H-covered Si(110), reaction SnH4(g) + H* → SnH3* + H2(g) (exchange with a surface group; the molecule's Sn atom gives one of its own H atoms to the leaving group, and takes the surface's) at a surface Si atom, 1.25 nm² cell by ωB97M-V//r2SCAN+rVV10 (remark: not checked against measurements) -> ΔE$_{ads}$ before reaction (negative if bound) -0.23 eV, energy of reaction between isolated reactants and isolated products -0.39 eV, reaction energy from separated reactants to adsorbed products, before desorption -0.44 eV, desorption energy of the gaseous product 0.05 eV
hydroxylated (101) surface of α-cristobalite SiO$_{2}$, 4.9 OH nm⁻², all single silanols, reaction Hf-O-H* + ZnEt2 → Hf-O-ZnEt* + C2H6 (next cycle's ligand exchange; following O-H* + HfCl4 → O-HfCl3* + HCl and then O-HfCl3* + H2O → O-HfCl2(OH)* + HCl and then O-HfCl2(OH)* + H2O → O-HfCl(OH)2* + HCl and then O-HfCl(OH)2* + H2O → O-Hf(OH)3* + HCl; the grafted Hf is bonded to one O and one OH of the surface), 1.63 nm² cell by RPBE//r2SCAN+rVV10 (remark: not checked against measurements) -> ΔE$_{ads}$ before reaction (negative if bound) 0.53 eV, energy of reaction between isolated reactants and isolated products -0.98 eV, reaction energy ΔE, separated reactants → separated products, at the most favorable site found -0.78 eV, reaction energy from separated reactants to adsorbed products, before desorption -0.67 eV, desorption energy of the gaseous product -0.31 eV